First-principles data

r²SCAN gives Gd2Ir2Be (Immm) a mean Bader basin volume (Gd) of 17.4 Å³, a mean Bader basin volume (Ir) of 28.6 Å³ and a mean Bader basin volume (Be) of 3.3 Å³.

r²SCAN gives barium copper zinc phosphide (BaCu5ZnP2) (P4/mmm) a quadrupole coupling size (Zn) of 3.76 MHz, a highest NQR line (Zn) of 1.13 MHz, a field gradient Vzz (P) of 4.25 ×10²¹ V/m² and a field gradient's asymmetry (P) of 0.00.

r²SCAN predicts that scandium germanide (Sc6Ge5) (Ibam) has a plasma frequency of 1.65 eV, a rms Fermi velocity of 2.02 ×10⁵ m/s, a resistivity times mean free path of 41.3 ×10⁻¹⁶ Ω m², a lowest plasma frequency of 1.47 eV, a highest plasma frequency of 1.78 eV and a resistivity times mean free path along best axis of 38.6 ×10⁻¹⁶ Ω m².

r²SCAN shifted to the HSE06 gap gives barium tin germanide (Ba6SnGe2) (Immm) a refractive index at 589 nm (along a) of 3.19, a refractive index at 589 nm (along b) of 3.76 and a refractive index at 589 nm (along c) of 3.39.

r²SCAN gives the Sc-Mn-Co compound Sc2Mn3Co (Cmcm) a mean Bader charge (Sc) of 1.43 e, a mean Bader charge (Mn) of -0.53 e and a mean Bader charge (Co) of -1.25 e.

r²SCAN predicts that iron boride (Fe5B3) (I4/mcm) has a shear modulus of 149 GPa, a Young's modulus of 367 GPa, a Poisson ratio of 0.23, a density of 7.22 g/cm³, a hydrostatic bulk modulus of 226 GPa and a universal anisotropy index of 0.16.

r²SCAN gives the Ca-Mg-Zr compound CaMg6Zr (P4/mmm) a formation energy of 0.0 eV per atom.

r²SCAN predicts that SrLa5 (P4/mmm) has a resistivity times mean free path along worst axis of 222 ×10⁻¹⁶ Ω m².

r²SCAN predicts that La3In3Ga (C2/m) has a states at the Fermi level per eV per atom of its element (La 5d) of 1.04, a states at the Fermi level per eV per atom of its element (La 4f) of 0.075, a states at the Fermi level per eV per atom of its element (In 5s) of 0.021, a states at the Fermi level per eV per atom of its element (In 5p) of 0.35, a states at the Fermi level per eV per atom of its element (Ga 4s) of 0.023 and a states at the Fermi level per eV per atom of its element (Ga 4p) of 0.17.

r²SCAN gives rubidium lanthanum neptunium oxide (Rb3La3NpO8) (R-3m) an electron density of states mass of 4.5 m_e, an effective density of conduction states at 300 K of 2.4e+20 per cm³, a distance to the next conduction band of its spin of 0.02 eV, a distance to the conduction bottom of the other spin of 0.40 eV, a hole mass of 22 m_e and a hole density of states mass of 16 m_e.

r²SCAN shifted to the HSE06 gap + spin-orbit coupling gives lithium ytterbium chloride (LiYb2Cl5) (C2/c) an onset of direct absorption at 1 per μm of 3.43 eV, a theoretical onset above band gap of 0.20 eV, an onset of direct absorption at 10 per μm of 3.90 eV, a direct absorption at 589 nm of 0.00 per μm and an efficiency of an ideal solar cell 0.5 μm thick by direct absorption of 1.6 %.

r²SCAN+rVV10 gives Rb2CaSnBr6 (P21/c) a field gradient Vzz (Rb) of -1.33 ×10²¹ V/m², a field gradient's asymmetry (Rb) of 0.19, a quadrupole coupling size (Rb) of 4.29 MHz, a highest NQR line (Rb) of 2.16 MHz, a field gradient Vzz (Ca) of 0.36 ×10²¹ V/m² and a field gradient's asymmetry (Ca) of 0.58.

r²SCAN predicts that the Hf-Cr-Pt compound HfCr3Pt12 (P4/mmm) has a resistivity times mean free path along worst axis of 16.3 ×10⁻¹⁶ Ω m² and a spin polarisation of current of 5 %.

r²SCAN + spin-orbit coupling predicts that LaIClF (R3m) has a valence spin splitting of 0.00 meV, a conduction spin splitting of 47 meV and a conduction spin splitting coefficient α of 0.27 eV Å.

r²SCAN gives the Zr-Ag-Ga compound Zr2AgGa (Fm-3m) a formation energy of -0.3 eV per atom.

r²SCAN+rVV10 gives potassium sodium mercury sulfide (KNaHgS2) (Cmme) a distance to the next valence band of 0.05 eV.